Calculated properties

1. As₂GeMg (space group Pna2₁): PET-OMat-S+D3(BJ) (machine-learned potential) lowest optical phonon frequency at Γ (imaginary shown as negative) 47.45 cm^-1
2. Te₂Zr (space group P3̄m1), -0.75% biaxial strain in the (0001) plane: PBE+D3(BJ) lowest optical phonon frequency at Γ (imaginary shown as negative) 100.9 cm^-1